DFT results

adsorbed Al(CH<sub>3</sub>)<sub>3</sub> on Mo(321) with preadsorbed F at 10.8 atoms/nm², 1.11 nm² cell by optB88-vdW//rev-vdW-DF2 (remark: the same calculation in rev-vdW-DF2 missed its lab check on clean surfaces; a pose with a barely broken bond is lower; an adsorbed state may be short-lived; it may split as it lands; it binds differently on the clean surface) -> ΔΔE_ads vs. clean surface (positive = weaker binding) 1.61 eV